Crystal  Space group  Theory  Mean distance from Te to its nearest neighbour [Å]  Mean distance from Se to its nearest neighbour [Å]
Bi2Nb2Te3Se5  Pm  PBE+D3(BJ)  2.902  2.560